amorphous InGaZnO4, Zn atom (with a share of the trapped electrons; neighbours O at 2.02, 2.04 and 2.13 Å; nearest metal In at 2.61 Å; 1.7 Å from the defect) at an O vacancy holding one H (charge -1; as H on metal; the missing O was bonded to 3 In and 1 Zn; nearest metals Zn at 1.7 Å, In at 2.0 Å, In at 2.3 Å, In at 2.3 Å and Zn at 3.0 Å); LAK on r2SCAN geometries (remark: such values missed their lab check; a learned potential made the glass; it may ionize in a larger cell; metals trap two of the electrons, and in HSE06 such forms are almost never as stable as charge +1; the sign means little, as η is near 1); zinc-67 quadrupolar coupling C_Q: -19.5 MHz; quadrupole asymmetry parameter η: 0.95
a-InGaZnO (In:Ga:Zn = 1:1:2), Zn atom (bonded to 4 O at 1.93 to 2.11 Å) (the lower in coupling of 2 such), quenched structure 4, no defects; r2SCAN (remark: such values missed their lab check; a learned potential made the glass); zinc-67 quadrupolar coupling C_Q: -24.5 MHz; quadrupole asymmetry parameter η: 0.24
a-InGaZnO (In:Ga:Zn = 1:1:4), Zn atom (bonded to 4 O at 1.93 to 2.00 Å), quenched structure 1, no defects; r2SCAN with semicore states (remark: such values missed their lab check; a learned potential made the glass); zinc-67 quadrupolar coupling C_Q: 14.2 MHz